Calculated properties

| compound | symmetry | functional | remark | result |
|---|---|---|---|---|
| Ag<sub>2</sub>Sr<sub>3</sub>Ge<sub>3</sub> | Cmcm | DFT-r2SCAN | - | Ag 4d electron count per atom (filled states) 9.8; centroid of the occupied Ag 4d PDOS (E<sub>F</sub> = 0) -4.97 eV; Ge 4s electron count per atom (filled states) 1.6; centroid of the occupied Ge 4s PDOS (E<sub>F</sub> = 0) -8.09 eV; Ge 4p electron count per atom (filled states) 3.7; centroid of the occupied Ge 4p PDOS (E<sub>F</sub> = 0) -1.79 eV |
| Y2MnS4 | Cmc21 | DFT-r2SCAN | - | electron effective mass along a 0.38 mₑ; m<sub>e</sub>*[010] 0.73 mₑ; conduction-band effective mass along c 0.97 mₑ |
| Ga<sub>9</sub>Ir<sub>2</sub>Sc<sub>3</sub> | Immm | DFT-r2SCAN | - | imaginary dielectric function ε<sub>2</sub> (interband only) at 3 eV 17; imaginary dielectric function ε<sub>2</sub> (interband only) at 5 eV 12 |
| Sr2CaAu2 | P4/mbm | DFT-r2SCAN | - | lightness (L*) 86; a* coordinate in CIELAB color space 1; b* 5; CIELAB chroma C* 5 |
| ScSr<sub>3</sub>As<sub>3</sub> | Cmce | r2SCAN+rVV10 | - | convex hull distance ΔE<sub>hull</sub> 47 meV per atom; cohesive energy per atom 4.15 eV per atom; ρ 4.17 g/cc |
| ScMnC | C2/m | DFT-r2SCAN | - | N_3d(E<sub>F</sub>) of Sc in states/(eV·Sc atom) 0.40; N_3d(E<sub>F</sub>) of Mn in states/(eV·Mn atom) 0.65; N_2p(E<sub>F</sub>) of C in states/(eV·C atom) 0.14 |
| ScAuCaS<sub>3</sub> | Cmcm | DFT-r2SCAN | - | energy spacing of the two uppermost valence bands 0.45 eV |
| La<sub>8</sub>As<sub>3</sub>P<sub>3</sub>N | R-3m | r2SCAN+rVV10 | - | modulus of rigidity (G) 40.8 GPa; E 103 GPa; Poisson coefficient 0.26; ρ 5.53 g/cc; bulk modulus B 72.2 GPa; universal elastic anisotropy index 0.97 |
| SnRb<sub>2</sub>Te<sub>3</sub> | P-1 | r2SCAN+rVV10 | - | formation enthalpy -0.83 eV per atom |
| Cr<sub>2</sub>MoGe | P4<sub>2</sub>/mmc | DFT-r2SCAN | With all its spins parallel, the crystal lies 179 meV per spin above this order in r2SCAN, which is far less than in the model. So its spins don't follow the model, and none of these values can be relied on | mean combined spin moment of each Cr atom and the polarization it induces 2.14 μ_B |
| Ga<sub>4</sub>Pd<sub>3</sub>NiLa<sub>2</sub> | P-4m2 | DFT-r2SCAN | - | atomic volume 19.1 Å3/atom |
| V<sub>2</sub>TiSi<sub>2</sub> | P4/mbm | DFT-r2SCAN | - | atomic volume 13.6 Å3/atom |
| CaFeSbO5 | C2/c | r2SCAN+U | - | formation enthalpy -2.18 eV per atom |
| Sc4PtC2 | Cmcm | DFT-r2SCAN | - | N_3d(E<sub>F</sub>) of Sc in states/(eV·Sc atom) 0.70; N_5d(E<sub>F</sub>) of Pt in states/(eV·Pt atom) 0.13; N_2p(E<sub>F</sub>) of C in states/(eV·C atom) 0.19 |
| AlPt<sub>6</sub>Ge | P4/mmm | DFT-r2SCAN | - | modulus of rigidity (G) 78.4 GPa; E 212 GPa; Poisson coefficient 0.35; ρ 17.6 g/cc; bulk modulus B 238 GPa; universal elastic anisotropy index 0.05 |
| NbCs<sub>2</sub>I<sub>2</sub>Cl<sub>4</sub> | I4/mmm | r2SCAN+rVV10 shifted to the HSE06 gap | - | long-wavelength refractive index 2.00; ε<sub>∞</sub> 4.02; index of refraction at 589 nm 1.86; birefringence Δn at long wavelengths 0.145; birefringence value (Δn) at λ = 589 nm 0.084; photon energy at which the direct absorption coefficient reaches 1 μm⁻¹ 1.64 eV |
| V5W5Si6 | Cm | DFT-r2SCAN | - | atomic volume 13.7 Å3/atom |
| A-site-ordered spinel Cr<sub>4</sub>GaLiS<sub>8</sub> | - | DFT-r2SCAN | - | NN Ga–S separation 2.31 Å; NN Cr–S separation 2.36 Å; NN Li–S separation 2.36 Å |
| AlMg<sub>3</sub>La<sub>2</sub> | R-3m | DFT-r2SCAN | - | atomic volume 26.4 Å3/atom |
| La6ScSe8 | Fm-3m | r2SCAN+rVV10 | - | density of states at the Fermi level 0.50 per eV per atom |
| Au<sub>6</sub>PtPd | P4/mmm | DFT-r2SCAN | - | lightness (L*) 78; a* coordinate in CIELAB color space 6; b* 0.00; CIELAB chroma C* 6 |
| Sn<sub>2</sub>RbBrCl<sub>4</sub> | I4/mcm | DFT-HSE06 | - | theoretical minimum direct band gap 3.45 eV; theoretical E<sub>g</sub> (with SOC) 3.32 eV; theoretical SOC-corrected minimum direct gap 3.37 eV |
| Mn2Co2Ir2AlSi | P-4m2 | DFT-r2SCAN | - | ε′(633 nm) 13; imaginary dielectric function ε<sub>2</sub>(633 nm) 15 |
| Bi<sub>4</sub>AuPd<sub>5</sub> | I4 | DFT-r2SCAN | - | average Bader charge of Pd -0.32 e; average Bader charge of Au -0.41 e; average Bader charge of Bi 0.50 e |
| Zn<sub>4</sub>Mg<sub>2</sub>Ba<sub>3</sub> | C2/m | DFT-r2SCAN | - | width of the hyperbolic region 0.00 eV; mean imaginary part of the interband dielectric function from 800 to 2500 nm 44 |
| Sn<sub>2</sub>Ba<sub>3</sub>Sb<sub>4</sub> | C2/m | r2SCAN+rVV10 | - | worst-axis ρ<sub>0λ</sub> 210 ×10⁻¹⁶ Ω m² |
| ZnVO(SeO3)2 | P21/c | r2SCAN+U | - | O 2p electron count per atom (filled states) 4.8; O 2p-band center vs. VBM (occupied states) -3.86 eV |
| Ca<sub>3</sub>C<sub>3</sub>Se | P-6m2 | r2SCAN shifted to the HSE06 gap | - | refractive index for 589 nm light polarised normal to the c axis 2.23; n (E ∥ c, λ = 589 nm) 3.09 |
| GaCu<sub>2</sub>Zr<sub>2</sub> | Immm | DFT-r2SCAN | - | Ga 4p electron count per atom (filled states) 2.8; centroid of the occupied Ga 4p PDOS (E<sub>F</sub> = 0) -2.71 eV |
| ZnCdK<sub>2</sub>Cl<sub>6</sub> | R-3 | r2SCAN+rVV10 | - | Cl quadrupolar coupling constant C<sub>Q</sub> (absolute value) 23.9 MHz; highest-frequency Cl NQR line 12.0 MHz |
| Ga<sub>3</sub>NiZr<sub>3</sub> | C2/m | DFT-r2SCAN | - | mean imaginary part of the interband dielectric function from 800 to 2500 nm 35 |
| Li2PbPdCl8 | P-1 | r2SCAN+rVV10 | - | atomic volume 23.3 Å3/atom |